Calculated properties

r2SCAN+rVV10 gives PbAu2O5 in Imma a volume per atom of 16 A^3/atom.